{"formula": "Au₄Cu₂La", "sg": "P4₂/ncm", "xc": "DFT (r2SCAN)", "net magnetic moment μ [μ_B/atom]": 0.00}
{"formula": "CoFeBaAs₂", "sg": "I4̄m2", "xc": "DFT (r2SCAN)", "net magnetic moment μ [μ_B/atom]": 0.00}
{"formula": "Ga₃ZnMn₄", "sg": "C2", "xc": "DFT (r2SCAN)", "remark": "the magnetic order is undecided", "net magnetic moment μ [μ_B/atom]": 0.00}
{"formula": "MnSO₄F", "sg": "C2/c", "xc": "r2SCAN+U", "net magnetic moment μ [μ_B/atom]": 0.00}
{"formula": "SmMnGaAlGe", "sg": "P4/nmm", "xc": "DFT (r2SCAN)", "remark": "4f moments left out", "net magnetic moment μ [μ_B/atom]": 0.00}
{"formula": "GaNi₃FeGe₃", "sg": "Pm", "xc": "DFT-PBEsol", "net magnetic moment μ [μ_B/atom]": 0.00}
{"formula": "ScCaCF", "sg": "P4₂/mmc", "xc": "DFT (r2SCAN)", "net magnetic moment μ [μ_B/atom]": 0.00}
{"formula": "HfTiSe3", "sg": "P-31c", "xc": "r2SCAN+rVV10", "net magnetic moment μ [μ_B/atom]": 0.00}
{"formula": "NbC₈", "sg": "P6/mmm", "xc": "DFT (r2SCAN)", "net magnetic moment μ [μ_B/atom]": 0.21}
{"formula": "InAgF₄", "sg": "R3̄m", "xc": "DFT (r2SCAN)", "net magnetic moment μ [μ_B/atom]": 0.00}
{"formula": "WZnN₂", "sg": "P3m1", "xc": "DFT (r2SCAN)", "net magnetic moment μ [μ_B/atom]": 0.00}
{"formula": "Al₂LiO₄", "sg": "Fd3̄m", "xc": "DFT (r2SCAN)", "net magnetic moment μ [μ_B/atom]": 0.14}
{"formula": "VNbSrKO₆", "sg": "I4₁22", "xc": "DFT (r2SCAN)", "remark": "the magnetic order is undecided", "net magnetic moment μ [μ_B/atom]": 0.10}
{"formula": "AsTeCl", "sg": "R3m", "xc": "r2SCAN+rVV10", "net magnetic moment μ [μ_B/atom]": 0.00}
{"formula": "MgTiB₂O₆", "sg": "R3̄", "xc": "DFT (r2SCAN)", "net magnetic moment μ [μ_B/atom]": 0.00}
{"formula": "ZnGa2SnN4", "sg": "Pmn21", "xc": "DFT (r2SCAN)", "net magnetic moment μ [μ_B/atom]": 0.00}
{"formula": "WTa₃TiB₅O₂₀", "sg": "Imm2", "xc": "hybrid DFT (HSE06)", "net magnetic moment μ [μ_B/atom]": 0.00}
{"formula": "VSnMnO₆", "sg": "Pbcn", "xc": "r2SCAN+U+rVV10", "remark": "the magnetic order is undecided", "net magnetic moment μ [μ_B/atom]": 0.44}
{"formula": "CuPdO2", "sg": "P42/mmc", "xc": "r2SCAN+U+rVV10", "net magnetic moment μ [μ_B/atom]": 0.00}
{"formula": "SnNiY₂Se₆", "sg": "Pnma", "xc": "r2SCAN+rVV10", "net magnetic moment μ [μ_B/atom]": 0.00}
{"formula": "AlGaZnO₄", "sg": "C2/m", "xc": "DFT (r2SCAN)", "net magnetic moment μ [μ_B/atom]": 0.00}
{"formula": "Cu₂ZnMnAs₂O₈", "sg": "P1̄", "xc": "r2SCAN+U", "net magnetic moment μ [μ_B/atom]": 0.00}
{"formula": "AuSbO2", "sg": "P-1", "xc": "r2SCAN+rVV10", "net magnetic moment μ [μ_B/atom]": 0.00}
{"formula": "Au₄NiS₃", "sg": "P2", "xc": "r2SCAN+rVV10", "net magnetic moment μ [μ_B/atom]": 0.00}